{"compound": "In2Ga3As5(11-20) slab", "space_group": "R3m", "system": "d_slab = 4.1 Å", "method": "DFT (PBEsol)", "CBM depth below vacuum [eV]": 3.71}
{"compound": "Bi4S3Se3", "system": "2D slab", "method": "rVV10", "CBM depth below vacuum [eV]": 4.49}